Simulation summary

According to r2SCAN with spin-orbit coupling, Bi4SnTe7 (space group P-3m1) has an Eg (r2SCAN+SOC) of 0.08 eV.
According to r2SCAN with spin-orbit coupling, HgInAsTe (space group R3m) has an Eg (r2SCAN+SOC) of 0.00 eV.